We ran rev-vdW-DF2 on the P adatom on the Si-terminated NbSi2(10-12) surface (1.0 P atoms/nm², most stable site) (remark: this method missed its lab check on pure metals) and found that its adsorption energy of P relative to gas-phase PH3 − 3/2 H2 (negative = exothermic) is -1.48 eV.
When an H atom (neighbours Ga at 1.57 Å (which has 3 O), In at 2.17 Å (5 O); nearest O at 2.54 and 2.72 Å) at an O vacancy with one H 3.6 Å away (charge 0; as H on metal; the missing O was bonded to 1 In, 2 Ga and 1 Zn; the metals nearest to the vacant site are Ga at 1.8 Å, Zn at 2.7 Å, Ga at 3.0 Å, Ga at 3.4 Å and Ga at 3.7 Å) in amorphous InGaZnO4 of low density (4.75 g/cm³) is calculated with HSE06 on r2SCAN geometries (remark: not checked against measurements; a learned potential made the glass; this form is never the stable one in HSE06), the isotropic hyperfine constant A_iso of ¹H is 7.4 MHz, the ¹H hyperfine interaction along the principal axis of weakest coupling is 6.1 MHz, the principal value of A(¹H) with the second-largest magnitude is 6.5 MHz and the ¹H HFCC (largest-magnitude principal component) is 9.7 MHz.
When the V_O defect in theta-aluminium oxide (on the O site with 3 Al neighbours at a mean 1.79 Å, net spin 1 μB at charge +1 and 0 μB at charge 0, in a metastable form at charge +1) is calculated with DD-r2SCAN (remark: one charge is never the lowest (negative U)), the ε(0/+1) − Ev is 4.01 eV and the Ec − ε(0/+1) is 4.64 eV.
When interstitial H in amorphous SnO2 (charge -1, as a hydroxyl whose O is bonded to Sn at 1.98 Å, Sn at 2.15 Å, with the next O 1.42 Å from H) is calculated with r²SCAN (remark: a learned potential made the glass; this method's wavenumbers just missed their lab check), the ω(O-H), harmonic stretch is 2185 cm^-1, the O–H bond distance is 1.049 Å and the Bader charge of H is 0.65 e.
We ran TASK on oxygen vacancy near the a-HfO2/a-In2O3 interface (0.6 Å into the amorphous In2O3 from interface 1, at a site bonded to 1 Hf + 2 In) (remark: one site in one model; a lower state of another sort isn't counted; a lower structure may be missing; the same calculation in HSE06 missed its lab check) and found that its U_eff = E(q+1) + E(q−1) − 2E(q) at q = +1 is -0.78 eV.
When the etch step CH3F(g) → CH3 (on 1 O) + F (on 2 Ga), with the surface's Ga-O parted (CH3F breaking its C-F bond) on bare β-Ga2O3(010) (1.37 nm² cell) is calculated with transition-state theory on r2SCAN+rVV10 (remark: not checked against measurements; the surface is metastable, as it has a lower form), the common logarithm of the rate in s⁻¹ per empty site for crossing the barrier from the gas at 1 Torr and 250 °C is -3.7, the common logarithm of the rate in s⁻¹ per empty site for crossing the barrier from the gas at 1 Torr and 600 °C is -1.3, the decadic logarithm of the barrier-crossing rate constant in s⁻¹ from the adsorbed state at 25 °C is -11.2, the decadic logarithm of the barrier-crossing rate constant in s⁻¹ from the adsorbed state at 250 °C is -1.3 and the decadic logarithm of the barrier-crossing rate constant in s⁻¹ from the adsorbed state at 600 °C is 4.1.
When an O atom (bonded to 3 Ga; 3.97 Å from the defect) at interstitial H (charge +1; as a hydroxyl; nearest metals Ga at 2.4 Å, Ga at 2.5 Å, Ga at 2.7 Å, Ga at 3.1 Å and Ga at 3.4 Å) in amorphous Ga-Zn-O with Ga:Zn = 5:1 is calculated with HSE06 on r2SCAN geometries (remark: such values missed their lab check; a learned potential made the glass; includes a lasting rearrangement of the glass), the C_Q (e²qQ/h) of ¹⁷O is 4.73 MHz.
When C on O's site next to Y on Hf's site in HfZrO4 (Pc) (polar orthorhombic phase, Hf and Zr in alternate (001) planes, charge +1, on the O site with 2 Zr at 2.04 to 2.16 Å and 1 Hf at 2.13 Å, atom: C with 2 O at 1.51 Å and 2 Zr at 2.12 to 2.24 Å, part of the defect) is calculated with r2SCAN ΔSCF (remark: such values missed their lab check), the C 1s core-level binding energy shift relative to substitutional C on the O site in charge state -2 is 5.21 eV, the initial-state contribution to the C 1s core-level shift relative to substitutional C on the O site in charge state -2 is 4.62 eV and the final-state relaxation contribution to the C 1s BE shift (reference: C on the O sublattice at charge -2) is 0.59 eV.
When the reaction Al(CH3)2Cl* → Al(CH3)2* + Cl* on Al-terminated θ-CuAl2(001) precovered with 2.2 dmap per nm² (1.83 nm² cell, dmap: 1-dimethylamino-2-propoxide) is calculated with r2SCAN+rVV10//rev-vdW-DF2 (remark: the same calculation in rev-vdW-DF2 missed its lab check on clean surfaces' barriers; the surface itself rearranges; getting through the layer probably has a higher barrier), the activation energy from the adsorbed reactant is 0.64 eV and the TS energy vs. gas-phase reactant is -0.87 eV.
When the aqueous reaction in which a water molecule, assisted by NH3, cleaves the Si-H bond of SiH3-H (3 further explicit waters, etchant at 1 mol/L, associative path) is calculated with ωB97M-V/SMD//B3LYP-D4 (remark: this method missed its lab check; in ωB97M-V/SMD it lies below a neighboring minimum, so is no barrier from that side), the relative Gibbs energy of the third transition state (hydrogen transfer, 25 °C, separated reactants = 0) is 78.9 kJ mol⁻¹.
When interstitial oxygen in amorphous indium gallium zinc oxide (In:Ga:Zn = 2:1:2) (at a site where it rests at charge 0 as a peroxide ion, with O bonded to Zn at 1.95 Å, In at 2.14 Å, and O bonded to In at 2.17 Å, In at 2.34 Å, Fermi level at the conduction band minimum, against ½O2) is calculated with HISS (remark: a learned potential made the glass; not checked against measurements, and a related check on crystals missed; a single hole may be bound too weakly; one site in one model), the formation energy in charge state -1 is 0.17 eV.
We ran rev-vdW-DF2 on a parallel bilayer of GaSe-type AlSe on SnS2 in AbC BccB stacking (sites lettered from the bottom, anions in capitals, strained to a common lattice) (remark: not checked against measurements) and found that its calculated band-gap energy is 0.61 eV.